Simulation summary

TM gives the Au$_{\mathrm{Pt}}$ defect (next to 5 Al and 7 Pt) in orthorhombic Pt$_{5}$Al$_{3}$ (Pbam) (1-in-20 replacement) (remark: doubtful: it includes the strain energy of another functional's geometry) a substitutional energy of 1.1 eV. DFT-r2SCAN gives Sc substituting for Ti in Sr2HfTiO6 (C2/m) (1 in 4) a substitutional energy of 2.2 eV. r2SCAN+D3(BJ)-ATM gives the P$_{\mathrm{S}}$ defect in tetragonal ordered Mg$_{0.25}$Cd$_{0.5}$Hg$_{0.25}$S (I-42m) (1-in-16 replacement) (remark: doubtful: it includes the strain energy of another functional's geometry) a substitutional energy of 2.7 eV. r2SCAN+rVV10 predicts that Cr substituting for Sc in YScO3 (Pnma) (1 in 8) (remark: doubtful: it includes the strain energy of another functional's geometry) has a substitutional energy of 3.4 eV.